Computed values

[r²SCAN+rVV10] CdSn₄Te₅ (R3̄m, no. 166): E_form = -0.30 eV atom⁻¹
[DFT (r2SCAN)] PtCd4 (Im-3m): E_form = -0.26 eV atom⁻¹
[DFT (r2SCAN)] KLiTh2O5 (I4/mcm): E_form = -3.22 eV atom⁻¹
[r²SCAN+rVV10] Hg₄ZnTe₅ (R3m, no. 160): E_form = -0.22 eV atom⁻¹
[r²SCAN+rVV10] SrCd₂As₂ (P3̄m1, no. 164): E_form = -0.78 eV atom⁻¹
[DFT (r2SCAN)] GaRh₃O₆ (R3, no. 146): E_form = -1.17 eV atom⁻¹
[r²SCAN+rVV10] CuCo4Pd2Te12 (P-31m): E_form = -0.22 eV atom⁻¹
[DFT (r2SCAN)] Co₁₈Au₂₀Ge₃ (P3, no. 143): E_form = 0.05 eV atom⁻¹